Crystal & Space group & Case & Method & Remark & Result \\
\hline
Rb2KPdCl5F & Cm & - & r²SCAN+SOC & doubtful: the average over energy may be far from the value at the Fermi level itself, and can even change the other way & DOS near E$_{F}$ (about ±0.2 eV) 0.523 states/eV per atom \\
AlCuRu$_{2}$ & No. 166 & - & DFT-HSE06 & - & DOS near E$_{F}$ (about ±0.2 eV) 0.577 states/eV per atom; mean Fermi speed 3.326 10⁵ m/s \\
Sc4IrAu & P4/mmm & on the lattice of Ti4IrAu & DFT-HSE06 & - & DOS near E$_{F}$ (about ±0.2 eV) 0.221 states/eV per atom; spin polarization ratio near the Fermi energy 19.20 %; largest atomic spin magnetic moment 0.651 μ_B \\
CuNiSb$_{2}$ & No. 164 & - & DFT-PBEsol & - & DOS near E$_{F}$ (about ±0.2 eV) 0.387 states/eV per atom; mean Fermi speed 7.298 10⁵ m/s \\
MoTa$_{5}$ & No. 123 & - & DFT (LDA) & - & DOS near E$_{F}$ (about ±0.2 eV) 1.073 states/eV per atom \\
bcc vanadium & - & [111] axis strained uniaxially by -1.5% & BLYP & doubtful: the average over energy may be far from the value at the Fermi level itself, and can even change the other way & DOS near E$_{F}$ (about ±0.2 eV) 1.915 states/eV per atom \\
AuB & No. 139 & - & DFT-r2SCAN & - & DOS near E$_{F}$ (about ±0.2 eV) 0.248 states/eV per atom; mean Fermi speed 10.67 10⁵ m/s; directionally averaged bare plasma frequency 7.275 eV; ab-plane unscreened plasma frequency 8.243 eV; Drude plasma energy ħω_p along the c axis 4.783 eV; orientationally averaged ρλ figure of merit 10.17 10⁻¹⁶ Ω m² \\
AgCaSn$_{3}$ & No. 107 & same cell size and shape as BaAgSn$_{3}$ & DFT-r2SCAN & - & DOS near E$_{F}$ (about ±0.2 eV) 0.319 states/eV per atom \\
ScPtPdIn & F-43m & -3.6% biaxial strain in the (111) plane & rev-vdW-DF2 & - & DOS near E$_{F}$ (about ±0.2 eV) 0.469 states/eV per atom; mean Fermi speed 6.637 10⁵ m/s; energy relative to the unstrained structure 37.89 meV atom⁻¹; mean in-plane stress σ$_{∥}$ (positive = tensile) -9.721 GPa \\
OsPt$_{5}$ & No. 65 & - & DFT-PBEsol & - & DOS near E$_{F}$ (about ±0.2 eV) 1.292 states/eV per atom; VRH shear modulus G 112.4 GPa; VRH-averaged elastic modulus E 300.4 GPa; ν$_{VRH}$ 0.337; longitudinal wave velocity of the polycrystalline aggregate 4.583 km s⁻¹; v$_{t}$ (polycrystal) 2.273 km s⁻¹ \\
NbB4 & P63/mmc & - & TM & - & DOS near E$_{F}$ (about ±0.2 eV) 0.271 states/eV per atom \\
I$_{2}$MoO$_{2}$ & No. 15 & - & r²SCAN+rVV10 & - & DOS near E$_{F}$ (about ±0.2 eV) 0.145 states/eV per atom \\
Ru$_{4}$Ti & No. 87 & - & LAK & - & DOS near E$_{F}$ (about ±0.2 eV) 1.095 states/eV per atom \\
Mo$_{2}$ReSSe$_{5}$ & No. 8 & -1.6% biaxial strain parallel to (001) & HISS+SOC & - & DOS near E$_{F}$ (about ±0.2 eV) 0.363 states/eV per atom \\
NaCl-type hafnium carbide & - & [110] axis strained uniaxially by +1.5% & DFT-r2SCAN & - & DOS near E$_{F}$ (about ±0.2 eV) 0.123 states/eV per atom; directionally averaged bare plasma frequency 3.704 eV; orientationally averaged ρλ figure of merit 27.45 10⁻¹⁶ Ω m²; energy relative to the unstrained structure 3.854 meV atom⁻¹; uniaxial tensile stress (negative in compression) 6.648 GPa \\
CuMg$_{4}$Si & No. 97 & - & DFT-PBEsol & - & DOS near E$_{F}$ (about ±0.2 eV) 0.359 states/eV per atom; directionally averaged bare plasma frequency 5.579 eV; ab-plane unscreened plasma frequency 5.291 eV; Drude plasma energy ħω_p along the c axis 6.114 eV; orientationally averaged ρλ figure of merit 13.19 10⁻¹⁶ Ω m²; ρλ figure of merit for basal-plane transport 14.18 10⁻¹⁶ Ω m² \\
Al$_{7}$Ru & No. 123 & - & BEEF-vdW & - & DOS near E$_{F}$ (about ±0.2 eV) 0.412 states/eV per atom \\
ruthenium diboride & No. 59 & under +2.25% shear between [001] and [100] & DFT-r2SCAN & - & DOS near E$_{F}$ (about ±0.2 eV) 0.189 states/eV per atom; energy relative to the unstrained structure 1.573 meV atom⁻¹; shear stress τ 2.510 GPa \\
Ni$_{6}$SbSn & No. 187 & - & DFT (LDA) & - & DOS near E$_{F}$ (about ±0.2 eV) 0.619 states/eV per atom \\
CuPd$_{5}$ & No. 123 & - & r²SCAN+SOC & - & DOS near E$_{F}$ (about ±0.2 eV) 1.619 states/eV per atom \\
Al$_{2}$RhRu & No. 225 & same cell size and shape as RhCoAl$_{2}$ & DFT (LDA) & - & DOS near E$_{F}$ (about ±0.2 eV) 0.258 states/eV per atom; mean Fermi speed 8.702 10⁵ m/s \\
Cd$_{3}$Pt & No. 47 & same cell size and shape as PtAu$_{3}$ & DFT (LDA) & - & DOS near E$_{F}$ (about ±0.2 eV) 0.272 states/eV per atom; mean Fermi speed 10.69 10⁵ m/s \\
Al$_{3}$Cu$_{3}$NbTa & No. 99 & -1.5% biaxial strain parallel to (001) & r²SCAN+D3(BJ)-ATM & - & DOS near E$_{F}$ (about ±0.2 eV) 0.473 states/eV per atom; energy relative to the unstrained structure 4.694 meV atom⁻¹; mean in-plane stress σ$_{∥}$ (positive = tensile) -3.560 GPa \\
Ag$_{2}$GaTi$_{3}$ & No. 123 & - & DFT-r2SCAN & - & DOS near E$_{F}$ (about ±0.2 eV) 1.029 states/eV per atom; directionally averaged bare plasma frequency 4.690 eV; ab-plane unscreened plasma frequency 5.484 eV; orientationally averaged ρλ figure of merit 8.576 10⁻¹⁶ Ω m²; ρλ figure of merit for basal-plane transport 6.214 10⁻¹⁶ Ω m²; bulk resistivity × MFP, c direction 35.73 10⁻¹⁶ Ω m² \\
Cu$_{3}$Ni & No. 139 & - & r²SCAN-L & - & DOS near E$_{F}$ (about ±0.2 eV) 0.465 states/eV per atom; mean Fermi speed 5.403 10⁵ m/s \\
Ga$_{6}$InZn & No. 123 & - & DFT-r2SCAN & - & DOS near E$_{F}$ (about ±0.2 eV) 0.318 states/eV per atom \\
Ga$_{2}$NSb & No. 26 & [100] axis strained uniaxially by +1.2% & DFT (LDA) & - & DOS near E$_{F}$ (about ±0.2 eV) 0.190 states/eV per atom \\
PbSiSn$_{2}$ & No. 156 & at a pressure of 1.5 GPa & DFT-HSE06 & - & DOS near E$_{F}$ (about ±0.2 eV) 0.099 states/eV per atom \\
Pd$_{3}$V$_{2}$ & No. 139 & - & BEEF-vdW & - & DOS near E$_{F}$ (about ±0.2 eV) 1.108 states/eV per atom; VRH shear modulus G 74.83 GPa; VRH-averaged elastic modulus E 195.9 GPa; single-crystal elastic constant C11 318.5 GPa; single-crystal elastic constant C12 63.23 GPa; single-crystal elastic constant C13 130.3 GPa \\
VC & Cmcm & on the lattice of VB & DFT-r2SCAN & - & DOS near E$_{F}$ (about ±0.2 eV) 0.771 states/eV per atom; mean Fermi speed 3.808 10⁵ m/s \\
CInTi$_{2}$Zr & No. 123 & - & WC & - & DOS near E$_{F}$ (about ±0.2 eV) 0.796 states/eV per atom \\
C$_{3}$Si$_{5}$ & No. 160 & - & WC & - & DOS near E$_{F}$ (about ±0.2 eV) 0.165 states/eV per atom \\